DFT results

We ran r²SCAN on an O atom (bonded to 3 In and 1 Zn; 3.99 Å from the defect) at interstitial H (charge +1; as a hydroxyl; nearest metals Zn at 2.5 Å, In at 2.6 Å, In at 2.6 Å, In at 2.7 Å and In at 3.1 Å) in amorphous In-Zn oxide (In:Zn = 1:1) (remark: not checked against measurements; a learned potential made the glass; includes a lasting rearrangement of the glass; without the cell's charged background, about 0.2 eV higher per unit of positive charge; with the core hole its sign may differ) and found that its O 1s XPS binding energy shift (initial-state approximation) referenced to the mean of all O sites in the defect-free film is 0.14 eV and its ΔE_B(O 1s, initial state) with respect to the same site in the defect-free cell is -0.01 eV.